A surface Al atom (bonded to 3 O, and to Cl of the adsorbate; 0.3 Å above the adsorbate-free surface's top heavy atom; one of 3 alike) beside reacted SnCl4 (split into Cl3Sn (on Al and O) and Cl (on Al)) on bare (0001) surface of α-Al2O3 (coverage 0.73 per nm²) was studied in r2SCAN ΔSCF on r2SCAN+rVV10 geometries (remark: its lab check passed, but had no case like this; other products may be lower), where its ΔBE(Al 2p3/2) vs. the substrate peak equals 0.79 eV, its Al 2p3/2 core-level shift excluding final-state screening, relative to the same line of the substrate equals 0.54 eV and its relaxation contribution to the Al 2p3/2 chemical shift with respect to the substrate peak equals 0.25 eV.

Within r2SCAN ΔSCF, underdense amorphous InGaZnO4 of density 4.75 g/cm³ (defect-free, quenched sample 4) (remark: such values missed their lab check; a learned potential made the glass) is found to have a Δ[EB(O 1s) − EB(In 3d)] (mean binding energies, relative to crystalline In2O3) of 0.06 eV, a Δ(ΔBE) vs. crystalline β-Ga2O3 (mean O 1s BE minus mean Ga 2p BE) of -0.14 eV and a Δ[EB(O 1s) − EB(Zn 2p)] (mean binding energies, relative to crystalline ZnO) of -0.26 eV.